{"compound": "(100)-oriented Ga2AlP2As surface", "space_group": "No. 119", "system": "3.9 Å film", "method": "PBEsol", "computed lowest direct band-gap energy E_dir [eV]": 1.763}
{"compound": "(110)-oriented LiRh2As surface", "space_group": "No. 225", "system": "10.3 Å film", "method": "LDA", "near-Fermi-level density of states (DOS, window half-width ≈ 0.2 eV) [states/eV per atom]": 0.437}
{"compound": "(100)-oriented rutile TiO2 surface", "space_group": "No. 136", "system": "9.2 Å film", "method": "PBEsol", "computed lowest direct band-gap energy E_dir [eV]": 2.440, "experiment": "bulk TiO2 (rutile, P42/mnm): smallest direct gap = 3.2 eV"}
{"compound": "(001)-oriented BaMoS4 surface", "space_group": "No. 88", "system": "8.1 Å film", "method": "HSE06@PBE", "computed band-gap energy [eV]": 2.4}